Calculations on a surface Co atom (bonded to 7 Si, and to Ti of the adsorbate; 0.6 Å below the adsorbate-free surface's top heavy atom) beside reacted TiI4 (split into I3Ti (on Co and Si) and I (on Co and Si)) on bare CoSi2(111), ending in a Si-Co-Si trilayer (coverage 0.91 per nm²) with r2SCAN+rVV10 (remark: other products may be lower) yield a shortest Co–Si bond length of 2.21 Å, a largest bond length d(Co–Si) of 2.34 Å and a Co–Ti bond length to the adsorbate of 2.67 Å.